Calculated properties

When GaN:S (P63mc, [S] = 2.7×10²¹ cm⁻³, 6.25% of N sites) (neutral dopants in a periodic supercell, undoped r2SCAN lattice parameters, without SOC) is calculated with r2SCAN meta-GGA (remark: not checked against measurements; its carriers are neither clearly free nor bound; the conduction band edge is ill-defined), the dopant-induced shift of the lowest CBM sublevel is -0.254 eV, the spectral weight (split conduction band edge, lowest level) is 79 %, the doping-induced shift of the second-lowest level of the split conduction band edge is 1.210 eV and the fraction of conduction-band-edge spectral weight in the second lowest of the split levels is 15 %.
We ran B2GP-PLYP-D3(BJ)//ωB97X-D3(BJ) on the gas-phase dissociation CoI → Co + I (remark: not checked against measurements; includes a large, rough spin-orbit shift) and found that its BDE at 0 K is 2.84 eV.
We ran r2SCAN meta-GGA on W solute at the (20-21)[1-210] symmetrical tilt grain boundary in hcp Ru (areal solute density 1/0.72 nm⁻²) (remark: not checked against measurements; the host has moments that may be an artifact) and found that its free-surface segregation energy, ΔE_seg^FS, relative to substitutional solute in bulk Ru, for the lowest-energy site on either fracture surface (negative = segregation favored) is -0.41 eV.
We ran transition-state theory on HSE06-D3(BJ)//r2SCAN+rVV10 on the reaction O-H* + TiCl4 → O-TiCl3* + HCl on amorphous HfO2 with 6.7×10¹⁴ OH/cm² (1.19 nm² surface unit cell, gas-phase pressure of 10 Pa) (remark: r2SCAN+rVV10 missed its lab check on sticking probabilities; includes a surface proton's move; one patch of a glass that a learned potential made; the adsorbed molecule has a nearly broken bond) and found that its common logarithm of the net per-site reaction rate in s⁻¹ at 150 °C, competition from other reactions ignored is 3.6, its common logarithm of the net per-site reaction rate in s⁻¹ at 250 °C, competition from other reactions ignored is 4.2, its common logarithm of the net per-site reaction rate in s⁻¹ at 350 °C, competition from other reactions ignored is 4.2 and its common logarithm of the net per-site reaction rate in s⁻¹ at 450 °C, competition from other reactions ignored is 4.2.